Relaxed structures from a DFT study of RuCp2 adsorbed on bare Mo(110)

They can include metastable forms and reference structures, such as a clean host or a free molecule. Learned potentials proposed many of the starting structures, and made any amorphous part.

A slab (C10H10Mo64Ru), relaxed in r2SCAN+rVV10 with the first 32 atoms held:
85
Lattice="10.8912 0 0 -3.6304 10.2683 0 0 0 28" pbc="T T F"
Mo 0.908 1.284 5
Mo 3.63 1.284 5
Mo 6.353 1.284 5
Mo 9.076 1.284 5
Mo 0 3.851 5
Mo 2.723 3.851 5
Mo 5.446 3.851 5
Mo 8.168 3.851 5
Mo -0.908 6.418 5
Mo 1.815 6.418 5
Mo 4.538 6.418 5
Mo 7.261 6.418 5
Mo -1.815 8.985 5
Mo 0.908 8.985 5
Mo 3.63 8.985 5
Mo 6.353 8.985 5
Mo 0 0 7.223
Mo 2.723 0 7.223
Mo 5.446 0 7.223
Mo 8.168 0 7.223
Mo -0.908 2.567 7.223
Mo 1.815 2.567 7.223
Mo 4.538 2.567 7.223
Mo 7.261 2.567 7.223
Mo -1.815 5.134 7.223
Mo 0.908 5.134 7.223
Mo 3.63 5.134 7.223
Mo 6.353 5.134 7.223
Mo -2.723 7.701 7.223
Mo 0 7.701 7.223
Mo 2.723 7.701 7.223
Mo 5.446 7.701 7.223
Mo 0.927 1.295 9.42
Mo 6.38 1.288 9.434
Mo 9.087 1.292 9.45
Mo 8.172 3.867 9.441
Mo 4.526 6.396 9.43
Mo 0.906 8.961 9.43
Mo 3.641 1.282 9.454
Mo 2.726 3.846 9.459
Mo 5.452 3.847 9.463
Mo 0.007 3.853 9.466
Mo -0.92 6.423 9.463
Mo 1.822 6.402 9.461
Mo 7.25 6.425 9.463
Mo -1.832 8.998 9.461
Mo 3.634 8.971 9.475
Mo 6.347 8.99 9.48
Mo -0.036 7.698 11.536
Mo 2.715 0.02 11.574
Mo 0.034 0.066 11.647
Mo 7.268 2.495 11.642
Mo -0.865 2.58 11.557
Mo 1.846 2.561 11.583
Mo 4.544 2.57 11.619
Mo 3.636 5.113 11.59
Mo 6.347 5.098 11.578
Mo 9.041 5.128 11.566
Mo 0.922 5.153 11.593
Mo 5.416 7.618 11.641
Mo 2.76 7.689 11.629
Mo 1.782 10.223 11.625
Mo 8.235 0.043 11.739
Mo 8.149 7.718 11.68
C 5.967 1.427 13.549
C 2.859 9.4 13.543
C 7.479 1.316 13.581
Ru 6.206 9.016 13.564
C 5.404 0.088 13.765
H -2.114 7.365 13.857
H 2.746 8.37 13.921
C 4.17 10.102 13.88
H 5.47 2.266 14.045
H 8.045 2.011 14.198
C 7.962 7.9 14.368
H 0.903 10.173 14.381
H -2.055 9.944 14.694
H 6.479 6.262 14.756
C 6.797 7.278 14.932
C -2.842 9.234 14.9
H 4.42 9.994 14.936
C 6.937 9.436 15.744
C 6.162 8.232 15.756
H 10.334 0.081 16.271
H 5.24 8.077 16.297

A slab (C10H10Mo64Ru), relaxed in rev-vdW-DF2 with the first 32 atoms held:
85
Lattice="10.9054 0 0 -3.6351 10.2817 0 0 0 28.0364" pbc="T T F"
Mo 0.909 1.286 5.007
Mo 3.635 1.286 5.007
Mo 6.361 1.286 5.007
Mo 9.088 1.286 5.007
Mo 0 3.856 5.007
Mo 2.727 3.856 5.007
Mo 5.453 3.856 5.007
Mo 8.179 3.856 5.007
Mo -0.909 6.426 5.007
Mo 1.817 6.426 5.007
Mo 4.544 6.426 5.007
Mo 7.27 6.426 5.007
Mo -1.817 8.997 5.007
Mo 0.909 8.997 5.007
Mo 3.635 8.997 5.007
Mo 6.361 8.997 5.007
Mo 0 0 7.232
Mo 2.727 0 7.232
Mo 5.453 0 7.232
Mo 8.179 0 7.232
Mo -0.909 2.57 7.232
Mo 1.817 2.57 7.232
Mo 4.544 2.57 7.232
Mo 7.27 2.57 7.232
Mo -1.817 5.141 7.232
Mo 0.909 5.141 7.232
Mo 3.635 5.141 7.232
Mo 6.361 5.141 7.232
Mo -2.727 7.711 7.232
Mo 0 7.711 7.232
Mo 2.727 7.711 7.232
Mo 5.453 7.711 7.232
Mo 0.928 1.297 9.43
Mo 6.388 1.288 9.443
Mo 4.531 6.405 9.439
Mo 0.908 8.974 9.441
Mo 3.647 1.282 9.465
Mo 9.098 1.293 9.462
Mo 0.007 3.859 9.477
Mo 2.73 3.851 9.469
Mo 5.459 3.853 9.471
Mo 8.181 3.87 9.451
Mo -0.923 6.431 9.474
Mo 1.825 6.412 9.473
Mo 7.26 6.434 9.475
Mo -1.834 9.008 9.473
Mo 3.639 8.985 9.487
Mo 6.355 9.002 9.495
Mo 2.715 0.019 11.589
Mo 7.274 2.501 11.65
Mo -0.864 2.585 11.57
Mo 1.846 2.564 11.597
Mo 4.55 2.573 11.629
Mo 3.641 5.119 11.607
Mo 6.354 5.105 11.594
Mo 9.054 5.135 11.581
Mo 0.922 5.16 11.606
Mo -0.037 7.708 11.553
Mo 2.762 7.697 11.643
Mo 1.789 10.233 11.634
Mo 0.037 0.067 11.659
Mo 5.416 7.624 11.652
Mo 8.158 7.729 11.695
Mo 8.247 0.044 11.751
C 7.48 1.316 13.596
C 5.967 1.434 13.569
Ru 6.203 9.025 13.584
C 2.843 9.412 13.573
C 5.396 0.095 13.786
H -2.107 7.372 13.872
C 4.16 10.11 13.9
H 2.721 8.376 13.955
H 5.474 2.284 14.068
H 8.056 2.014 14.218
C 7.971 7.908 14.382
H 0.872 10.197 14.392
H -2.06 9.964 14.714
H 6.487 6.256 14.768
C 6.802 7.281 14.946
C -2.852 9.247 14.918
H 4.414 10.009 14.966
C 6.163 8.234 15.778
C 6.939 9.444 15.77
H 10.339 0.077 16.308
H 5.238 8.073 16.327

A slab (C10H10Mo64Ru), relaxed in vdW-DF2 with the first 32 atoms held:
85
Lattice="11.1831 0 0 -3.7277 10.5435 0 0 0 28.7504" pbc="T T F"
Mo 0.932 1.318 5.134
Mo 3.727 1.318 5.134
Mo 6.523 1.318 5.134
Mo 9.319 1.318 5.134
Mo 0 3.954 5.134
Mo 2.796 3.954 5.134
Mo 5.592 3.954 5.134
Mo 8.387 3.954 5.134
Mo -0.932 6.59 5.134
Mo 1.864 6.59 5.134
Mo 4.66 6.59 5.134
Mo 7.456 6.59 5.134
Mo -1.864 9.226 5.134
Mo 0.932 9.226 5.134
Mo 3.727 9.226 5.134
Mo 6.523 9.226 5.134
Mo 0 0 7.417
Mo 2.796 0 7.417
Mo 5.592 0 7.417
Mo 8.387 0 7.417
Mo -0.932 2.636 7.417
Mo 1.864 2.636 7.417
Mo 4.66 2.636 7.417
Mo 7.456 2.636 7.417
Mo -1.864 5.272 7.417
Mo 0.932 5.272 7.417
Mo 3.727 5.272 7.417
Mo 6.523 5.272 7.417
Mo -2.796 7.907 7.417
Mo 0 7.907 7.417
Mo 2.796 7.907 7.417
Mo 5.592 7.907 7.417
Mo 0.94 1.333 9.669
Mo 3.741 1.306 9.724
Mo 6.519 1.324 9.718
Mo 9.319 1.321 9.719
Mo 2.811 3.942 9.715
Mo 5.608 3.949 9.719
Mo -0.003 3.958 9.711
Mo 8.398 3.961 9.687
Mo -0.935 6.592 9.703
Mo 1.861 6.591 9.712
Mo 4.647 6.577 9.671
Mo 7.442 6.594 9.724
Mo -1.871 9.238 9.724
Mo 0.931 9.213 9.687
Mo 3.724 9.227 9.72
Mo 6.515 9.231 9.733
Mo 2.78 0 11.868
Mo 1.86 2.629 11.878
Mo 7.486 2.615 11.934
Mo -0.908 2.659 11.874
Mo -1.861 5.302 11.891
Mo 0.932 5.276 11.9
Mo 3.728 5.275 11.879
Mo 6.521 5.286 11.87
Mo -0.025 7.901 11.892
Mo 2.778 7.883 11.878
Mo 1.909 10.526 11.936
Mo 0.014 0.036 11.978
Mo 4.626 2.672 12.001
Mo -2.762 7.886 11.961
Mo 5.561 7.883 11.974
Mo 4.676 10.525 11.985
Ru 6.621 9.164 13.813
C 6.685 0.558 14.387
C 5.284 0.79 14.418
C 7.358 1.854 14.364
C 5.054 2.219 14.388
C 6.343 2.859 14.389
H 6.51 3.904 14.605
H 3.437 10.168 14.639
H 4.536 0.051 14.663
H 8.383 2.013 14.657
H 4.137 2.695 14.71
H -2.246 8.233 15.657
H 6.706 6.725 15.781
C 6.744 7.801 15.843
C 7.93 8.603 15.766
H 0.76 0.276 15.931
C 7.55 9.972 15.923
C 5.634 8.673 16.016
H 4.603 8.372 16.117
C 6.129 10.018 16.052
H 9.264 0.362 16.204
